Calculated properties

| Formula | Space group | System | Method | Result |
|---|---|---|---|---|
| As2Br2HfZr | - | sheet | MS2 | work function 5.02 eV |
| Al2NbO8Ta | Cm | (001) plane strained biaxially by +3.6% | r2SCAN+D3(BJ)-ATM | CBM effective mass 1.80 m0 |